Relaxed structures from a DFT study of Sn on Zn's site at the threading mixed (a+c) dislocation in ZnO (P63mc)

They can include metastable forms and reference structures, such as a clean host or a free molecule. Learned potentials proposed many of the starting structures, and made any amorphous part.

The defect in the dipole's cell (O336SnZn335), relaxed in r2SCAN:
672
Lattice="19.4025 -19.5811 2.2742 19.1206 19.5811 -3.3933 0 0 10.4225" pbc="T T T"
O 21.898 9.304 -1.961
O 17.104 12.103 -1.99
O 23.557 12.13 -1.988
O 20.351 12.106 -1.92
O 15.599 14.993 -1.908
Zn 28.359 7.499 -1.77
O 18.903 14.915 -1.804
O 22.14 14.928 -1.811
Zn 13.821 10.252 -1.65
Zn 26.73 10.257 -1.614
O 17.66 17.723 -1.585
O 20.875 17.717 -1.594
Zn 26.883 4.757 -1.366
Zn 25.153 7.494 -1.428
Zn 17.024 10.202 -1.416
Zn 23.515 10.265 -1.388
Zn 15.47 13.065 -1.43
Zn 25.185 13.062 -1.403
Zn 18.689 7.414 -1.31
Zn 21.945 7.462 -1.282
Zn 20.279 10.228 -1.325
Zn 18.721 13.015 -1.285
Zn 21.964 13.042 -1.277
Zn 23.721 4.697 -1.151
Zn 17.267 15.822 -1.162
Zn 20.503 4.667 -1.108
Zn 20.527 15.826 -1.115
Zn 35.758 0.904 -0.953
Zn 28.899 2.124 -1.008
Zn 32.554 1.299 -0.907
Zn 25.717 1.952 -0.916
Zn 19.282 18.619 -0.874
Zn 19.341 1.902 -0.83
Zn 22.534 1.911 -0.84
O 32.936 4.805 -0.677
Zn 27.623 -0.798 -0.648
Zn 24.478 -0.874 -0.532
O 8.451 1.937 -0.519
O 11.649 1.879 -0.539
Zn 34.608 3.767 -0.427
O 7.218 4.7 -0.288
Zn 26.535 -3.674 -0.174
Zn 29.835 -3.645 -0.153
Zn 13.006 0.552 -0.226
O 31.677 -4.429 -0.08
O 10.548 4.613 -0.128
O 9.027 7.465 -0.082
Zn 3.653 0.915 0.035
Zn 6.848 0.928 0.012
Zn 10.026 0.872 -0.005
O 29.859 4.807 0.016
Zn 17.025 -3.748 0.142
O 10.695 10.299 0.073
Zn 28.361 -6.471 0.161
Zn 5.585 3.729 0.247
O 12.303 7.364 0.173
O 28.258 7.55 0.196
Zn 8.831 3.706 0.306
O 13.952 4.389 0.348
O 13.879 10.249 0.346
Zn 31.583 4.1 0.41
Zn 7.36 6.531 0.436
O 26.659 10.304 0.354
Zn 31.624 -6.36 0.486
Zn 12.122 3.561 0.511
O 15.473 7.334 0.486
O 25.113 7.495 0.54
O 12.347 -4.726 0.638
O 26.847 4.723 0.601
Zn 10.59 6.451 0.606
Zn 29.935 6.672 0.619
O 17.058 10.22 0.573
O 23.481 10.289 0.585
O 15.516 13.101 0.565
O 25.123 13.119 0.57
Zn 15.578 -6.576 0.684
O 33.825 -1.735 0.729
O 18.714 7.4 0.675
O 21.94 7.452 0.693
O 20.279 10.244 0.654
O 18.729 13.054 0.698
O 21.936 13.085 0.7
O 10.745 -7.488 0.801
O 17.242 4.536 0.771
O 23.724 4.662 0.823
Zn 12.229 9.247 0.809
Zn 28.331 9.402 0.816
O 17.319 15.893 0.828
Zn 33.326 -3.652 0.914
O 20.52 4.624 0.875
Zn 13.823 6.305 0.939
O 20.515 15.887 0.867
Zn 14.047 -3.913 1.042
O 35.768 0.988 1.031
O 28.988 1.994 0.968
Zn 13.862 12.098 0.995
O 32.581 1.344 1.071
O 22.562 1.857 1.142
O 25.752 1.888 1.066
Zn 26.77 6.618 1.083
Zn 15.421 9.224 1.084
Zn 25.121 9.363 1.129
O 19.244 18.691 1.104
O 7.592 -7.465 1.186
Zn 12.425 -6.588 1.22
O 9.296 -4.69 1.209
O 30.641 -0.543 1.176
O 16.156 1.708 1.173
O 19.362 1.828 1.154
Zn 28.495 3.888 1.16
Zn 17.092 12.083 1.229
Zn 17.079 6.454 1.255
Zn 23.571 6.556 1.321
Zn 18.663 9.288 1.257
Zn 21.908 9.33 1.275
Zn 20.345 12.1 1.311
Zn 23.568 12.134 1.252
Zn 15.676 14.929 1.295
Zn 10.82 -9.338 1.401
Zn 35.51 -0.936 1.441
O 27.611 -0.845 1.397
Zn 15.573 3.614 1.352
Zn 20.341 6.524 1.373
Zn 18.915 14.881 1.42
Zn 22.136 14.907 1.423
O 6.201 -4.635 1.472
O 11.322 -1.953 1.511
O 14.911 -1.393 1.541
O 18.107 -1.025 1.548
O 21.317 -0.956 1.483
O 24.502 -0.928 1.45
Zn 18.89 3.722 1.55
Zn 25.346 3.782 1.474
O 34.526 3.881 1.53
Zn 32.551 -0.588 1.628
Zn 22.144 3.747 1.575
Zn 17.654 17.67 1.646
Zn 20.858 17.68 1.635
Zn 9.252 -6.574 1.703
O 8.162 -1.825 1.655
O 12.961 0.579 1.729
Zn 10.945 -3.842 1.762
O 23.34 -3.739 1.774
O 26.58 -3.703 1.825
O 29.697 -3.551 1.843
O 4.963 -1.833 1.754
Zn 27.411 1.154 1.792
Zn 30.762 1.723 1.839
Zn 34.266 1.968 1.835
O 20.129 -3.758 1.854
Zn 17.81 0.901 1.918
Zn 20.975 0.951 1.89
Zn 24.177 0.981 1.859
O 20.138 -14.89 2.045
O 23.355 -14.886 1.961
O 21.905 -6.545 2.029
O 25.148 -6.532 2.002
O 10.044 0.949 1.966
O 3.674 0.96 2.015
O 6.875 0.981 1.99
O 21.9 -12.116 2.116
O 25.145 -12.104 2.084
O 23.57 -9.326 2.099
O 26.831 -9.315 2.144
O 16.964 -3.886 2.103
Zn 7.823 -3.714 2.088
Sn 29.308 -1.646 2.086
Zn 14.844 0.622 2.096
O 20.343 -9.342 2.21
O 18.696 -6.592 2.224
O 28.419 -6.492 2.157
Zn 4.632 -3.72 2.234
Zn 22.916 -1.847 2.2
Zn 26.035 -1.84 2.216
O 31.369 3.72 2.248
O 5.607 3.778 2.23
O 16.987 -14.826 2.257
O 18.696 -12.09 2.293
Zn 19.744 -1.861 2.265
Zn 13.039 -1.458 2.333
Zn 9.821 -0.975 2.342
O 8.873 3.776 2.295
Zn 19.852 -18.695 2.359
Zn 16.573 -1.978 2.365
Zn 6.585 -0.921 2.43
O 7.381 6.574 2.418
O 17.121 -9.325 2.486
O 31.71 -6.402 2.506
Zn 21.754 -4.647 2.52
Zn 24.951 -4.636 2.491
Zn 3.365 -0.937 2.485
O 12.205 3.667 2.515
Zn 21.768 -15.88 2.553
O 15.499 -12.062 2.627
O 15.491 -6.546 2.648
Zn 28.195 -4.604 2.614
Zn 33.074 4.656 2.6
O 10.633 6.494 2.593
O 29.854 6.552 2.585
Zn 18.589 -15.9 2.682
Zn 23.533 -13.062 2.682
Zn 25.194 -10.246 2.735
Zn 23.533 -7.447 2.673
Zn 26.76 -7.432 2.712
Zn 18.627 -4.694 2.703
Zn 11.727 1.734 2.681
Zn 2.08 1.854 2.744
Zn 5.282 1.882 2.708
Zn 8.488 1.87 2.714
Zn 20.327 -13.077 2.782
Zn 21.982 -10.268 2.775
Zn 28.434 -10.247 2.842
Zn 20.351 -7.472 2.793
O 12.277 9.264 2.805
O 28.262 9.333 2.781
O 13.923 -9.302 2.907
Zn 30.024 -7.392 2.939
O 13.848 -3.666 2.898
O 33.499 -3.576 2.941
Zn 7.235 4.67 2.938
O 13.879 6.308 2.942
Zn 17.16 -13.035 3.036
Zn 18.785 -10.253 2.967
O 13.895 12.144 2.993
O 12.318 -12.038 3.111
Zn 17.168 -7.464 3.09
O 28.362 3.718 3.129
Zn 10.531 4.57 3.085
O 26.7 6.532 3.051
Zn 9.002 7.458 3.138
O 15.459 9.219 3.079
O 25.083 9.322 3.097
O 12.334 -6.503 3.188
Zn 15.502 -4.658 3.196
O 17.116 6.417 3.243
O 18.683 9.27 3.239
O 17.118 12.094 3.219
O 23.559 12.129 3.223
Zn 15.602 -10.23 3.318
Zn 32 -4.7 3.316
Zn 30.037 4.741 3.283
O 23.537 6.493 3.294
O 21.901 9.302 3.25
Zn 10.65 10.29 3.287
O 20.357 12.103 3.29
O 15.65 14.978 3.293
O 10.733 -9.274 3.368
O 35.464 -0.857 3.419
O 15.642 3.534 3.358
O 25.285 3.679 3.446
O 20.342 6.477 3.353
Zn 12.24 7.351 3.383
Zn 28.357 7.504 3.445
O 18.92 14.911 3.407
O 22.147 14.927 3.4
Zn 14.01 -12.953 3.48
O 18.904 3.652 3.538
Zn 13.837 4.387 3.531
Zn 14.007 -7.459 3.556
O 32.395 -0.625 3.579
O 22.12 3.669 3.556
Zn 13.832 10.23 3.577
Zn 26.73 10.259 3.598
O 17.665 17.724 3.63
O 20.878 17.717 3.617
O 9.164 -6.5 3.67
O 10.805 -3.706 3.725
Zn 15.415 7.325 3.703
Zn 12.412 -10.197 3.77
O 24.134 0.883 3.839
O 27.346 0.964 3.76
O 30.635 1.385 3.781
O 34.236 2.084 3.808
Zn 26.883 4.759 3.848
Zn 25.153 7.495 3.785
Zn 17.031 10.196 3.799
Zn 23.516 10.265 3.824
Zn 15.489 13.053 3.784
Zn 25.186 13.063 3.809
Zn 12.514 -4.67 3.888
Zn 33.834 -1.847 3.947
O 17.776 0.826 3.894
O 20.942 0.867 3.869
Zn 18.692 7.41 3.902
Zn 21.946 7.461 3.93
Zn 20.282 10.226 3.888
Zn 18.729 13.012 3.928
Zn 21.967 13.042 3.935
Zn 10.842 -7.441 4.048
Zn 17.206 4.59 3.983
O 7.735 -3.633 4.06
O 29.24 -1.665 4.064
O 14.768 0.567 4.055
Zn 20.505 4.666 4.104
Zn 23.723 4.697 4.064
Zn 17.297 15.821 4.068
Zn 20.538 15.826 4.1
O 4.58 -3.654 4.21
O 19.705 -1.938 4.242
O 22.903 -1.92 4.179
O 26.111 -1.889 4.185
Zn 28.892 2.126 4.196
O 19.865 -18.641 4.34
O 16.581 -2.107 4.34
O 12.955 -1.327 4.295
O 9.731 -0.882 4.327
Zn 35.766 0.903 4.262
Zn 32.576 1.27 4.291
Zn 25.719 1.955 4.312
Zn 19.286 18.622 4.337
Zn 7.632 -7.448 4.433
O 6.514 -0.845 4.41
Zn 16.143 1.846 4.386
Zn 19.344 1.9 4.383
Zn 22.535 1.911 4.376
O 21.773 -15.833 4.532
Zn 9.33 -4.717 4.458
O 21.709 -4.691 4.495
O 24.97 -4.659 4.474
O 3.314 -0.87 4.464
O 32.912 4.77 4.545
O 23.515 -7.449 4.65
O 28.323 -4.584 4.618
Zn 30.679 -0.463 4.583
O 18.569 -15.837 4.657
O 23.533 -13.023 4.659
O 21.955 -10.249 4.748
O 25.199 -10.221 4.714
O 26.784 -7.419 4.699
O 18.534 -4.758 4.669
Zn 6.2 -4.654 4.713
Zn 21.305 -0.889 4.715
Zn 24.481 -0.87 4.696
Zn 27.592 -0.734 4.737
O 2.029 1.912 4.721
O 5.238 1.938 4.686
O 8.452 1.938 4.693
O 11.65 1.88 4.672
O 20.301 -13.039 4.756
O 28.464 -10.221 4.831
O 20.29 -7.486 4.761
Zn 11.243 -2.077 4.754
Zn 14.884 -1.309 4.775
Zn 18.095 -0.915 4.773
Zn 34.603 3.757 4.792
O 18.726 -10.247 4.936
O 30.093 -7.375 4.94
Zn 8.127 -1.876 4.887
O 7.218 4.701 4.923
O 17.098 -12.999 5.001
Zn 23.328 -3.685 5.001
Zn 26.576 -3.652 5.034
Zn 4.937 -1.869 4.986
Zn 13.007 0.553 4.985
Zn 18.296 -17.738 5.11
O 17.071 -7.507 5.056
Zn 20.133 -3.681 5.087
O 10.549 4.615 5.084
O 9.027 7.466 5.129
Zn 23.395 -14.916 5.196
Zn 25.127 -6.483 5.235
O 15.344 -4.769 5.15
O 31.786 -4.494 5.236
Zn 3.654 0.916 5.247
Zn 6.849 0.929 5.223
Zn 10.027 0.873 5.206
O 29.87 4.78 5.243
Zn 20.203 -14.929 5.285
Zn 25.152 -12.104 5.315
O 15.509 -10.266 5.283
Zn 23.577 -9.299 5.333
Zn 21.91 -6.494 5.265
O 10.694 10.302 5.282
O 13.89 -13.041 5.441
Zn 21.936 -12.119 5.355
Zn 26.809 -9.293 5.371
Zn 28.372 -6.481 5.363
Zn 29.94 -3.854 5.393
Zn 17.028 -3.749 5.354
O 12.305 7.37 5.384
O 28.264 7.54 5.41
Zn 17.084 -14.888 5.505
Zn 18.762 -12.109 5.538
Zn 20.379 -9.319 5.453
O 13.896 -7.513 5.519
Zn 18.732 -6.539 5.47
Zn 5.585 3.73 5.458
Zn 8.832 3.707 5.517
Zn 31.574 4.004 5.637
O 13.954 4.392 5.56
Zn 7.36 6.532 5.648
O 13.875 10.277 5.569
O 26.661 10.3 5.566
O 12.32 -10.258 5.734
Zn 17.185 -9.34 5.732
Zn 12.123 3.563 5.723
O 15.472 7.342 5.7
Zn 31.654 -6.474 5.78
O 12.348 -4.726 5.849
O 26.852 4.715 5.813
Zn 10.592 6.455 5.817
Zn 29.939 6.649 5.833
O 25.117 7.492 5.752
O 17.058 10.223 5.786
O 23.482 10.288 5.797
O 15.514 13.101 5.772
O 25.123 13.118 5.782
Zn 15.581 -12.124 5.879
Zn 15.579 -6.576 5.896
O 33.843 -1.729 5.939
O 18.716 7.4 5.887
O 21.944 7.449 5.906
O 20.28 10.243 5.866
O 18.727 13.053 5.91
O 21.935 13.084 5.911
O 10.746 -7.488 6.012
O 17.244 4.538 5.983
O 23.735 4.653 6.037
Zn 12.231 9.257 6.02
Zn 28.333 9.394 6.026
O 20.525 4.621 6.087
O 17.283 15.881 6.053
O 20.503 15.884 6.081
Zn 14.008 -9.349 6.154
Zn 33.438 -3.649 6.192
O 35.764 0.998 6.245
O 28.976 1.974 6.166
Zn 13.824 6.31 6.151
Zn 13.833 12.152 6.222
Zn 14.049 -3.915 6.253
O 32.577 1.324 6.261
O 25.786 1.863 6.291
Zn 26.772 6.61 6.294
Zn 15.414 9.239 6.295
Zn 25.122 9.359 6.34
O 19.243 18.688 6.315
Zn 12.422 -12.097 6.357
O 7.592 -7.464 6.397
Zn 12.426 -6.587 6.432
O 9.297 -4.69 6.421
O 16.159 1.708 6.385
O 19.368 1.826 6.367
O 22.574 1.85 6.357
Zn 28.487 3.857 6.379
Zn 17.085 12.089 6.441
O 30.61 -0.592 6.492
Zn 17.078 6.458 6.466
Zn 23.575 6.548 6.531
Zn 18.662 9.289 6.468
Zn 21.909 9.328 6.486
Zn 20.343 12.1 6.522
Zn 23.567 12.133 6.463
Zn 15.604 14.928 6.517
Zn 10.82 -9.337 6.614
Zn 15.575 3.615 6.563
Zn 20.343 6.523 6.585
Zn 18.895 14.88 6.632
Zn 22.129 14.906 6.635
O 6.204 -4.635 6.683
O 11.323 -1.953 6.723
O 21.329 -0.96 6.696
O 24.527 -0.946 6.671
O 27.69 -0.909 6.682
Zn 35.517 -0.923 6.656
Zn 25.357 3.759 6.685
O 34.525 3.872 6.745
O 14.913 -1.392 6.753
O 18.112 -1.026 6.76
Zn 32.509 -0.645 6.843
Zn 18.892 3.721 6.76
Zn 22.15 3.742 6.786
Zn 20.857 17.678 6.847
Zn 9.252 -6.573 6.915
O 8.164 -1.825 6.866
O 12.962 0.579 6.94
Zn 17.654 17.663 6.854
Zn 10.947 -3.842 6.974
O 23.347 -3.747 6.984
O 26.605 -3.743 7.018
O 4.964 -1.833 6.965
Zn 27.451 1.047 7.011
Zn 30.72 1.564 7.029
O 18.236 -17.667 7.085
O 20.132 -3.76 7.065
Zn 17.814 0.901 7.129
Zn 20.983 0.948 7.1
Zn 24.195 0.966 7.065
Zn 34.238 1.956 7.052
O 23.354 -14.885 7.172
O 21.904 -6.547 7.24
O 25.148 -6.538 7.215
O 10.045 0.949 7.178
O 3.674 0.96 7.227
O 6.876 0.981 7.202
O 20.136 -14.889 7.256
O 21.898 -12.116 7.327
O 25.144 -12.104 7.295
O 23.568 -9.328 7.309
O 28.419 -6.507 7.346
O 16.965 -3.887 7.314
Zn 7.825 -3.714 7.3
O 29.946 -3.685 7.343
Zn 14.846 0.622 7.307
O 20.341 -9.343 7.421
O 26.83 -9.315 7.354
O 18.694 -6.594 7.436
Zn 4.636 -3.72 7.447
Zn 22.936 -1.853 7.411
Zn 26.117 -1.85 7.4
Zn 29.354 -1.767 7.373
O 5.607 3.778 7.441
O 16.979 -14.831 7.469
O 18.691 -12.093 7.504
Zn 19.751 -1.862 7.475
Zn 13.04 -1.458 7.544
O 31.379 3.679 7.485
O 8.874 3.775 7.506
Zn 19.855 -18.692 7.571
Zn 16.576 -1.978 7.575
Zn 9.822 -0.975 7.553
Zn 6.586 -0.921 7.642
O 7.382 6.573 7.63
O 17.116 -9.331 7.698
Zn 21.759 -4.648 7.73
Zn 24.965 -4.637 7.7
Zn 3.368 -0.936 7.697
O 12.206 3.666 7.726
Zn 21.767 -15.879 7.765
O 15.487 -12.075 7.842
O 31.689 -6.38 7.754
Zn 28.215 -4.6 7.819
Zn 33.06 4.654 7.797
O 10.634 6.493 7.804
O 29.856 6.545 7.798
Zn 18.586 -15.899 7.893
Zn 23.532 -13.061 7.893
Zn 25.194 -10.245 7.946
Zn 23.533 -7.448 7.885
Zn 26.766 -7.428 7.93
O 15.49 -6.548 7.86
Zn 18.628 -4.696 7.914
Zn 11.728 1.734 7.892
Zn 5.282 1.881 7.92
Zn 8.489 1.87 7.925
Zn 20.324 -13.076 7.994
Zn 21.98 -10.268 7.986
Zn 20.35 -7.473 8.005
Zn 2.079 1.854 7.956
O 12.272 9.266 8.015
O 28.262 9.33 7.992
Zn 28.434 -10.245 8.054
O 13.92 -9.306 8.119
O 13.847 -3.667 8.109
Zn 7.236 4.669 8.149
Zn 17.155 -13.039 8.248
Zn 18.782 -10.255 8.179
Zn 30.015 -7.389 8.165
O 33.435 -3.583 8.176
O 13.879 6.31 8.153
O 13.864 12.172 8.219
O 12.313 -12.046 8.321
Zn 17.166 -7.468 8.301
Zn 31.658 -4.468 8.312
O 28.36 3.71 8.348
Zn 10.531 4.569 8.296
O 26.7 6.531 8.263
Zn 9.003 7.456 8.349
O 15.45 9.229 8.289
O 25.082 9.322 8.309
O 12.333 -6.505 8.4
Zn 15.502 -4.66 8.407
Zn 15.596 -10.241 8.529
Zn 30.042 4.721 8.472
O 17.113 6.421 8.454
O 23.536 6.494 8.504
O 18.678 9.274 8.451
Zn 10.65 10.298 8.498
O 10.734 -9.278 8.58
O 35.471 -0.859 8.632
O 15.642 3.536 8.568
O 20.34 6.479 8.564
Zn 12.24 7.354 8.593
Zn 13.995 -12.983 8.687
O 18.902 3.654 8.749
O 25.282 3.68 8.656
Zn 13.837 4.389 8.741
Zn 14.005 -7.463 8.767
O 32.453 -0.588 8.804
O 22.117 3.67 8.766
O 9.164 -6.502 8.882
O 10.804 -3.707 8.937
Zn 15.412 7.334 8.911
Zn 12.41 -10.207 8.982
O 24.13 0.881 9.046
O 27.352 0.964 8.993
O 30.624 1.36 8.994
O 34.228 2.091 9.029
Zn 12.514 -4.672 9.1
O 17.773 0.827 9.105
O 20.939 0.869 9.078
Zn 33.846 -1.861 9.153
Zn 17.204 4.594 9.193
Zn 10.842 -7.444 9.259
O 7.734 -3.634 9.272
O 14.767 0.568 9.266
O 4.576 -3.656 9.423
O 22.892 -1.922 9.39
O 26.083 -1.916 9.389
O 29.269 -1.842 9.407
O 19.7 -1.937 9.452
O 12.954 -1.327 9.506
O 9.73 -0.883 9.539
O 19.863 -18.638 9.552
Zn 7.633 -7.451 9.644
O 16.579 -2.107 9.551
O 6.513 -0.847 9.621
Zn 30.662 -0.537 9.584
Zn 16.141 1.848 9.596
O 21.773 -15.833 9.743
Zn 9.329 -4.719 9.669
O 21.696 -4.695 9.705
O 24.933 -4.674 9.684
O 3.312 -0.872 9.675
O 28.211 -4.644 9.799
O 18.569 -15.835 9.868
O 23.532 -13.025 9.87
O 25.196 -10.228 9.925
O 23.506 -7.457 9.861
O 26.775 -7.434 9.916
O 18.529 -4.759 9.88
Zn 6.198 -4.655 9.925
Zn 21.299 -0.887 9.924
O 2.027 1.911 9.932
O 5.237 1.937 9.897
O 20.3 -13.039 9.967
O 21.952 -10.252 9.959
O 28.466 -10.224 10.043
O 20.286 -7.488 9.973
Zn 11.242 -2.078 9.965
Zn 14.883 -1.309 9.985
Zn 18.092 -0.913 9.983
O 18.725 -10.248 10.147
Zn 8.126 -1.877 10.098
O 17.098 -13.001 10.212
O 30.074 -7.374 10.164
Zn 23.31 -3.685 10.211
Zn 4.936 -1.87 10.197
Zn 18.293 -17.734 10.323
O 17.069 -7.507 10.267
Zn 20.125 -3.68 10.298
Zn 23.395 -14.918 10.407
Zn 25.121 -6.494 10.44
O 15.341 -4.769 10.361
Zn 20.202 -14.929 10.496
Zn 25.151 -12.109 10.526
O 15.509 -10.265 10.493
Zn 23.575 -9.305 10.545
Zn 21.907 -6.496 10.475
O 13.89 -13.039 10.649
Zn 21.936 -12.122 10.566
Zn 26.809 -9.302 10.581
Zn 17.08 -14.89 10.716
Zn 18.761 -12.11 10.749
Zn 20.378 -9.321 10.663
O 13.896 -7.514 10.73
Zn 18.73 -6.539 10.68
O 12.32 -10.26 10.946
Zn 17.184 -9.34 10.942
Zn 15.579 -12.124 11.085
Zn 14.008 -9.351 11.364
Zn 12.422 -12.101 11.568
O 18.234 -17.667 12.298
